First-principles data

According to r2SCAN, Cu3Sc7Ge4W12S42 (#1) has a total magnetic moment per atom of 0.00 μB/atom.